* Ag4CaMg2Sr5 (I4/mmm, No. 139): r²SCAN compression modulus 27 GPa
* Ag4SbSn (P4mm, No. 99): r²SCAN compression modulus 78 GPa
* SnTeTl2 (I-42d, No. 122): GGA-PBEsol compression modulus 29 GPa
* NbW2Si6 (C222): GGA-PBEsol compression modulus 218 GPa
* IK2N3 (P4/mbm, No. 127): GGA-PBEsol compression modulus 19 GPa
* AlAs4B2Ga (Amm2, No. 38): SevenNet-l3i5 (machine-learned potential) compression modulus 58 GPa
* HgMgP4Si2 (I-4, No. 82): GGA-PBEsol compression modulus 81 GPa
* LaPdPtY (F-43m, No. 216): GGA-PBEsol compression modulus 98 GPa
* CoCu5 (P4/mmm, No. 123): GGA-PBEsol compression modulus 178 GPa
* Al2In2PSb3 (P-4m2, No. 115): PET-OMAD-S (machine-learned potential) compression modulus 50 GPa
* Ga5P4Sb (I-4m2, No. 119): GGA-PBEsol compression modulus 76 GPa
* HfO4Zr (P21/m, No. 11): PET-OMAD-S (machine-learned potential) compression modulus 162 GPa
* HfN2Sc2 (Immm, No. 71): PET-OMat-S (machine-learned potential) compression modulus 145 GPa
* CFN2Y (Cmcm, No. 63): GGA-PBEsol compression modulus 90 GPa
* Ge5S4Se (C2/m, No. 12): GGA-PBEsol compression modulus 70 GPa
* CuIrZr (Cmcm, No. 63): SevenNet-0 (machine-learned potential) compression modulus 149 GPa